Simulation summary

Within GGA-PBEsol, Mg2NaAlTe4 [I-42m] is found to have a formation energy of -0.71 eV per atom.
cubic HfIrLiSi [F-43m, cubic] was studied in LDA, where its calculated smallest direct gap equals 2.268 eV.
Within GGA-PBEsol, rhombohedral ClLaLiN [R3m, rhombohedral] is found to have a volume of 19.5 Å³ per atom.
Within r²SCAN, C15b Cu4MgSn (+1% equibiaxial strain in (001)) is found to have a lowest optical phonon at the zone centre (negative if imaginary) of 75.62 cm⁻¹.
Within GAM, cubic Ca3MgO4 [P-43m, cubic] is found to have a volume of 16.6 Å³ per atom.
Within HSE06, cubic LaMg4Y [F-43m, cubic] (-4.5% equibiaxial strain in (110)) is found to have a density of states within about 0.2 eV of the Fermi level of 0.748 states/eV per atom, an energy relative to the unstrained cell of 29.59 meV/atom and a mean in-plane stress, positive in tension of -3.939 GPa.
Within optB86b-vdW, hexagonal B6HfV2 [P6/mmm, hexagonal] is found to have a formation energy of -0.79 eV per atom.
rhombohedral CaCd2Te4Zn [R3m, rhombohedral] was studied in HISS (remark: doubtful: the cell is unstable against strain in DFT), where its elastic constant C44 equals 1.48 GPa and its Poisson's ratio (Hill average) equals 0.418.
Within LDA, YPt4In [F-43m] is found to have a formation energy of -0.81 eV per atom.
Within PET-MAD-S 1.6 (machine-learned potential), orthorhombic Al2InNP2 [Imm2, orthorhombic] is found to have a lowest optical phonon at the zone centre (negative if imaginary) of 120.5 cm⁻¹.
Within Stillinger-Weber (force field), trigonal HgTe2Zn [P3m1, trigonal] (-1.5% equibiaxial strain in (11-20)) is found to have a volume of 30.4 Å³ per atom.
Within rMS-RPBEl, Ra4SbP3H4 [R3m] is found to have a hole mass (harmonic mean over directions) of 0.338 m_e.